DFT results

We ran r2SCAN meta-GGA on Al at the Rh(111)/Ti(0001) coincidence interface (A = 1.00 nm² per solute, coincidence lattice of 16:13 surface meshes, azimuthal rotation 13.9°, Ti strained by 1.6% and 1.6%) (remark: not checked against measurements; an idealized interface, with no sites tried inside the Ti; the conductor would break within itself first) and found that its free-surface segregation energy from a substitutional site in bulk Rh (negative if bound) (solute on the Ti fracture surface) is 2.07 eV.